Simulation summary

Crystal & Space group & Case & Theory & Formation energy from the elements [eV atom⁻¹] & measured \\
\hline
Fe3Ga3Ge4 & Im-3m & - & r2SCAN & 0.07 & - \\
Bi2CuInO6 & P1 & - & r²SCAN+rVV10 & -1.26 & - \\
CoN4TaZn3 & Cmm2 & - & r2SCAN & -0.23 & - \\
Nb6NiS8 & P-3 & - & r²SCAN+rVV10 & -1.03 & - \\
1T-ZrS2 & P-3m1 & - & r2SCAN & -1.80 & formation enthalpy = -135.3 kcal/mol (298 K) \\
CeMnCl6 & P42nm & - & r²SCAN+U & -1.95 & - \\
YBiS3 & P21/m & no spin & r²SCAN+rVV10 & -1.38 & - \\
NiZrSe5 & P21/m & - & r²SCAN+rVV10 & -0.81 & - \\
Cr4InSn3Ti8 & P-43m & - & r2SCAN & -0.25 & - \\
Ge3Nb4 & C2/m & - & r2SCAN & -0.49 & - \\
Ta3Fe2Si & C2/m & - & r2SCAN & -0.31 & - \\
HfSe2Zr & Pmmn & - & r²SCAN+rVV10 & -1.20 & - \\
FeGePdS4Sn & P2_1 & - & r²SCAN+rVV10 & -0.48 & - \\
GeTaW2 & P4/nmm & - & r2SCAN & -0.06 & - \\
Be3C2Mg & P6_3mc & - & r²SCANh & -0.02 & - \\
MnO7RuS & P-3 & - & r²SCAN+U+rVV10 & -1.43 & - \\
Mn6NaO12P & I4_1/acd & - & HSE06 & -2.00 & - \\
CrHfO5 & C2 & - & r²SCAN+rVV10 & -2.59 & - \\
Li3S8Ta4 & P-3m1 & - & r²SCAN+rVV10 & -1.42 & - \\
Sn2MoO4 & P4/nmm & - & r²SCAN+rVV10 & -1.49 & - \\
GeSb2Se6 & P-1 & - & r²SCAN+rVV10 & -0.22 & - \\
CuMoNiO5 & C2/c & - & r2SCAN & -1.47 & - \\
CoSbO4 & I41md & - & HSE06 & -1.33 & - \\
PdGaS3 & Imm2 & - & r²SCAN+rVV10 & -0.54 & - \\